Task: estimate the PBE0-D3(BJ) result for the gas-phase reaction ZnH(SiMe3) → ZnH + SiMe3.
Answer: d_reactant(Zn-Si), leaving ligand 2.376 angstrom, total bond order to the leaving ligand (Wiberg-Mayer analysis) 0.58, relaxed force constant (1/compliance constant) of the scissile bond 128 N/m, Bader fragment charge of the leaving ligand before dissociation -0.05 e and electronic dissociation energy with fragments kept at their geometries in the reactant 278 kJ/mol